{"formula": "AgInS₂O₈", "sg": "C2/m", "case": "Cl_O, site 4i at 0.27 0 0.11", "xc": "r2SCAN with HSE06 band edges", "trap level Et − Ev (+/−) [eV]": 2.09, "trap depth Ec − Et (+/−) [eV]": 2.22}
{"formula": "Ag2Mo2O7", "sg": "P-1", "case": "Er on Ag's site, site 2i at 0.23 0.73 0.54", "xc": "HSE06", "remark": "further charges may be stable; 4f levels left out", "trap level Et − Ev (2+/+) [eV]": 2.12, "trap depth Ec − Et (2+/+) [eV]": 0.96}
{"formula": "In₄As₃P", "sg": "Pmm2", "case": "Asᵢ", "xc": "r2SCAN+rVV10 with HSE06 band edges", "remark": "further charges may be stable", "trap level Et − Ev (3+/+) [eV]": 0.04, "trap depth Ec − Et (3+/+) [eV]": 0.59}
{"formula": "h-BN", "sg": "P63/mmc", "case": "interstitial N", "xc": "DD-RSH-CAM", "trap level Et − Ev (+/0) [eV]": 1.37, "donor ionization energy (+/0) [eV]": 5.37, "acceptor ionization energy (0/−) [eV]": 2.98, "trap depth Ec − Et (0/−) [eV]": 3.75, "trap level Et − Ev (−/3−) [eV]": 4.35, "trap depth Ec − Et (−/3−) [eV]": 2.39}
{"formula": "RhSbAs", "sg": "P2₁/c", "case": "S_As", "xc": "r2SCAN with HSE06 band edges", "remark": "further charges may be stable", "trap level Et − Ev (+/0) [eV]": 0.58, "donor ionization energy (+/0) [eV]": 0.01}
{"formula": "In₂BaO₄", "sg": "P2₁/c", "case": "La_Ba, site 4e at 0.25 0.74 0.31", "xc": "HSE06", "trap level Et − Ev (+/0) [eV]": 2.78, "donor ionization energy (+/0) [eV]": 0.00}
{"formula": "AgYBaSe₃", "sg": "Cmcm", "case": "V_Se, site 8f at 0 0.36 0.05", "xc": "r2SCAN+rVV10 with HSE06 band edges", "remark": "further charges may be stable", "trap level Et − Ev (2+/+) [eV]": 0.67, "trap depth Ec − Et (2+/+) [eV]": 1.41, "trap level Et − Ev (+/0) [eV]": 1.03, "donor ionization energy (+/0) [eV]": 1.04}
{"formula": "Zn₂HgMgSe₄", "sg": "I4̄2m", "case": "F_Se", "xc": "HSE06", "trap level Et − Ev (+/−) [eV]": 1.63, "trap depth Ec − Et (+/−) [eV]": 0.34}
{"formula": "Zr₃Lu₄O₁₂", "sg": "P1", "case": "V_O, site 1a at 0.57 0.12 0.46", "xc": "DD-RSH-CAM", "remark": "further charges may be stable", "trap level Et − Ev (2+/+) [eV]": 4.67, "trap depth Ec − Et (2+/+) [eV]": 2.56, "trap level Et − Ev (+/0) [eV]": 5.10, "donor ionization energy (+/0) [eV]": 2.13, "acceptor ionization energy (0/−) [eV]": 6.05, "trap depth Ec − Et (0/−) [eV]": 1.18}
{"formula": "Ca3AlP3", "sg": "Pnma", "case": "interstitial H", "xc": "DD-RSH-CAM", "trap level Et − Ev (+/−) [eV]": 1.28, "trap depth Ec − Et (+/−) [eV]": 0.45}
{"formula": "Sn₂HgMgAs₄", "sg": "I4̄", "case": "Al_Sn, site 2b at 0 0 0.5", "xc": "r2SCAN+rVV10 with HSE06 band edges", "acceptor ionization energy (0/−) [eV]": 0.01, "trap depth Ec − Et (0/−) [eV]": 0.44}
{"formula": "diamond cubic elemental silicon", "case": "N_Si–Au_Si center", "xc": "r²SCAN", "trap level Et − Ev (+/0) [eV]": 0.05, "acceptor ionization energy (0/−) [eV]": 0.54}
{"formula": "ThOSe", "sg": "P4/nmm", "case": "interstitial Th", "xc": "HSE06", "trap level Et − Ev (4+/3+) [eV]": 1.25, "trap depth Ec − Et (4+/3+) [eV]": 0.36, "trap level Et − Ev (3+/2+) [eV]": 1.52, "trap depth Ec − Et (3+/2+) [eV]": 0.09}
{"formula": "Bi₄Mg₅Ba", "sg": "P3̄m1", "case": "V_Bi, site 2d at 1/3 2/3 0.4", "xc": "DD-RSH-CAM", "trap level Et − Ev (+/0) [eV]": 0.56, "donor ionization energy (+/0) [eV]": 0.00}
{"formula": "CuC₂N₃ (copper(I) dicyanamide)", "sg": "Cmcm", "case": "V_N, site 4c at 0 0.28 0.25", "xc": "r2SCAN+rVV10 with HSE06 band edges", "trap level Et − Ev (+/0) [eV]": 1.78, "donor ionization energy (+/0) [eV]": 1.62, "acceptor ionization energy (0/−) [eV]": 2.48, "trap depth Ec − Et (0/−) [eV]": 0.93}
{"formula": "Na₂Te₂O₅ (sodium ditellurite)", "sg": "C2/c", "case": "V_O, site 8f at 0.25 0.25 0.37", "xc": "DD-RSH-CAM", "remark": "further charges may be stable", "trap level Et − Ev (2+/0) [eV]": 2.73, "trap depth Ec − Et (2+/0) [eV]": 2.67}
{"formula": "CuMgVO4", "sg": "Cmcm", "case": "Cu vacancy", "xc": "HSE06", "remark": "further charges may be stable", "acceptor ionization energy (0/−) [eV]": 0.60, "trap depth Ec − Et (0/−) [eV]": 2.04}
{"formula": "Sm3Au3Bi4", "sg": "I-43d", "case": "Mg on Sm's site", "xc": "HSE06", "remark": "4f levels left out", "acceptor ionization energy (0/−) [eV]": 0.00, "trap depth Ec − Et (0/−) [eV]": 0.77}
{"formula": "AgAsTeO₆", "sg": "P3̄1c", "case": "Pm_Ag", "xc": "HSE06", "remark": "further charges may be stable; 4f levels left out", "trap level Et − Ev (2+/+) [eV]": 1.87, "trap depth Ec − Et (2+/+) [eV]": 0.24, "trap level Et − Ev (+/0) [eV]": 2.05, "donor ionization energy (+/0) [eV]": 0.06}
{"formula": "ferroelectric orthorhombic hafnium(IV) oxide", "case": "Siᵢ", "xc": "r2SCAN with HSE06 band edges", "trap level Et − Ev (4+/2+) [eV]": 3.92, "trap depth Ec − Et (4+/2+) [eV]": 2.16, "trap level Et − Ev (2+/0) [eV]": 4.29, "trap depth Ec − Et (2+/0) [eV]": 1.80, "trap level Et − Ev (0/2−) [eV]": 4.81, "trap depth Ec − Et (0/2−) [eV]": 1.27}
{"formula": "Si2N2O", "sg": "Cmc21", "case": "B on Si's site next to a vacancy of O", "xc": "HSE06", "trap level Et − Ev (+/0) [eV]": 2.82, "donor ionization energy (+/0) [eV]": 3.78, "acceptor ionization energy (0/−) [eV]": 3.91, "trap depth Ec − Et (0/−) [eV]": 2.70}
{"formula": "γ-magnesium orthogermanate", "case": "Geᵢ", "xc": "DD-RSH-CAM", "remark": "further charges may be stable", "trap level Et − Ev (4+/2+) [eV]": 3.32, "trap depth Ec − Et (4+/2+) [eV]": 3.89, "trap level Et − Ev (2+/0) [eV]": 5.13, "trap depth Ec − Et (2+/0) [eV]": 2.08}
{"formula": "Ga₄CdSb₄Se", "sg": "R3m", "case": "Ga_Cd", "xc": "r2SCAN+rVV10 with HSE06 band edges", "trap level Et − Ev (+/0) [eV]": 0.79, "donor ionization energy (+/0) [eV]": 0.01}
{"formula": "C₁₂H₁₈Al₂Cl₆S₂", "sg": "C2/c", "case": "V_H, site 8f at 0.05 0.51 0.22", "xc": "r2SCAN+rVV10 with HSE06 band edges", "trap level Et − Ev (+/0) [eV]": 0.10, "donor ionization energy (+/0) [eV]": 5.10, "acceptor ionization energy (0/−) [eV]": 4.36, "trap depth Ec − Et (0/−) [eV]": 0.83}